Calculated properties

KLaSn2O6 (C2/m) by DFT-r2SCAN => mean high-frequency relative permittivity 3.183, direction-averaged n(0) 1.784
HgZnO2 (#15) by DFT-r2SCAN (remark: doubtful) => mean high-frequency relative permittivity 6.133, direction-averaged n(0) 2.477
SnAu2S3 (#9) by DFT-PBEsol (remark: doubtful) => mean high-frequency relative permittivity 13.69, direction-averaged n(0) 3.700
rocksalt calcium monotelluride, at 1.5 GPa by DFT-PBEsol => mean high-frequency relative permittivity 7.027, direction-averaged n(0) 2.651, double refraction (n_e − n_o) 0.000
Ga2AlCu3S6 (#12) by DFT-PBEsol (remark: doubtful) => mean high-frequency relative permittivity 8.270, direction-averaged n(0) 2.876
tetragonal yttrium orthoniobate by DFT-r2SCAN => mean high-frequency relative permittivity 4.421, direction-averaged n(0) 2.103, double refraction (n_e − n_o) -0.065
A-type yttrium sesquioxide by DFT (LDA) => mean high-frequency relative permittivity 4.474, direction-averaged n(0) 2.115, double refraction (n_e − n_o) -0.045 [experiment: Y2O3 (Ia-3): electronic permittivity 3.64, refractive index 1.92 (mean index)]
HgTlCsS2 (#13) by DFT-PBEsol => mean high-frequency relative permittivity 5.381, direction-averaged n(0) 2.320
Ca2BaI5Br (#8) by DFT-r2SCAN => mean high-frequency relative permittivity 3.297, direction-averaged n(0) 1.816
Sn2OFBr (#67) by SG4 => mean high-frequency relative permittivity 6.195, direction-averaged n(0) 2.489
Mg2Sr3BaP4 (#8) by r2SCAN+D3(BJ) => mean high-frequency relative permittivity 7.073, direction-averaged n(0) 2.659
CaSrRbO6I (#146), at 2.5 GPa by HLE16 => mean high-frequency relative permittivity 2.797, direction-averaged n(0) 1.673, double refraction (n_e − n_o) 0.031
Zn5MgS6 (C2/m) by DFT-r2SCAN (remark: doubtful) => mean high-frequency relative permittivity 7.968, direction-averaged n(0) 2.823
Ag3SeF (#146), constrained to the Ag3SF lattice by AK13 => mean high-frequency relative permittivity 6.227, direction-averaged n(0) 2.495
AuCs2Cl (#225) by EV93 => mean high-frequency relative permittivity 3.300, direction-averaged n(0) 1.817, double refraction (n_e − n_o) 0.000
InTlNa2F6 (#146), applied [0001]–[11-20] shear of +4.5% by r2SCAN+D4 => mean high-frequency relative permittivity 2.358, direction-averaged n(0) 1.536